Q: What does rev-vdW-DF2 give for selenium disulfide (C2, monoclinic) (remark: doubtful: the cell and its end members may not have kept one structure)?
A: The ΔH_mix from the P3121 end members S and Se is 23.48 meV/atom.